DFT results

SrPbF4 [R-3m]
functional: SevenNet-l3i5 (machine-learned potential)
energy of formation: -3.21 eV per atom

BeZnSeTe [P3m1], -1.5% biaxial strain in the (0001) plane
functional: optB88-vdW
volume: 22.7 Å³ per atom

ordered Sn2.25Ge0.75O4 [C222]
functional: MACE-MPA-0 (machine-learned potential)
lowest optical phonon at the zone centre (negative if imaginary): 51.25 cm⁻¹

Cu3AsS4 [Pmn21], (001)-plane biaxial strain: +0.8%
functional: PBE
energy relative to the unstrained cell: 0.981 meV/atom
mean in-plane stress, positive in tension: 1.163 GPa

CdSn2GeO4 [Cm], at 3 GPa
functional: optB88-vdW
volume: 15.9 Å³ per atom

InAl2P2As [Imm2]
functional: PET-OMAD-S (machine-learned potential)
shear modulus (Hill average): 35.14 GPa
Young's modulus (Hill average): 90.54 GPa
Poisson's ratio (Hill average): 0.288
Vickers hardness (empirical estimate): 5.306 GPa
longitudinal speed of sound in a polycrystal: 5.633 km/s
transverse speed of sound in a polycrystal: 3.072 km/s

ordered Hf0.5Zr0.5N [P3m1]
functional: PET-OMAD-S (machine-learned potential)
energy of formation: -1.92 eV per atom

Ba3Mn2O8 [R-3m], +1.5% strain applied along the [0001] axis
functional: HSE06
largest spin moment on one atom: 1.789 μB

YGaP2 [P3m1]
functional: r²SCAN+rVV10
mean electron mass: 0.12 electron masses

MoGeSi [Cmcm], under +2.25% shear between [100] and [010]
functional: PBEsol
density of states within about 0.2 eV of the Fermi level: 0.126 states/eV per atom
energy relative to the unstrained cell: 3.925 meV/atom
shear stress: 3.963 GPa

ZnN2H4Se [P21], on the lattice of ZnN2H4Te
functional: PBEsol
remark: doubtful
hole mass (harmonic mean over directions): 0.547 m_e

Cu2Cd3P10 [R3m]
functional: rSCAN
remark: doubtful
hole mass (harmonic mean over directions): 0.329 m_e